compound, theory, remark, result
VGe2/AlGaN2(0001) stack, r²SCAN with HSE06 band edges, this method failed its lab check, φ_Bn 1.96 eV; φ_Bp 2.23 eV
ScNi/4H-SiC(0001) stack, r²SCAN with HSE06 band edges, this method failed its lab check, φ_Bn 1.11 eV; φ_Bp 2.03 eV
Ni3Sn4(20-1) [C2/m] on top of LaNbO4(010) [C2/c], r²SCAN+rVV10 with HSE06 band edges, this method failed a lab check: a barrier's change between two metals on one substrate, φ_Bn 0.92 eV; φ_Bp 4.34 eV
interface between Na(110) and LiYF4(112) (scheelite type), r²SCAN+rVV10 with HSE06 band edges, -, φ_Bn 2.07 eV